formula; space group; case; theory; remark; electron affinity at the semilocal level [eV]; semilocal IP [eV]
In3AlO6; R-3; (21-34) surface; r2SCAN meta-GGA; -; 3.96; 6.37
wurtz-stannite GaCd2AgS4; -; (110) surface; r2SCAN+rVV10; -; 4.53; 6.10
Ba4P2O; Cmce; (010) surface; r2SCAN+rVV10; "about 0.7 eV less on a face of like energy; the crystal distorts in a learned potential"; 1.98; 3.18
NbCu3Te2S2; Cmm2; (110) surface; r2SCAN+rVV10; -; 3.37; 4.49